[GGA-PBE] Nb5S8 (space group No. 160): total magnetic moment per atom = 0.08 μB/atom
[GGA-PBE] NaBaUTe3 (space group No. 12): largest local moment = 2.74 μB, magnetization = 0.00 T, modulus of the electron spin polarization P(E_F) = 0.0 %, energy gain of the FM state over the most stable alternative spin configuration = -25 meV per magnetic atom
[r²SCAN] K2RuSbO6 (space group No. 148): total magnetic moment per atom = 0.00 μB/atom
[HSE06] LiBa4Bi3O12 (space group Im-3m): calculated lowest direct bandgap = 2.09 eV, mass density = 7.49 g/cm³, E_hull (compound itself excluded from the hull) = -19 meV atom⁻¹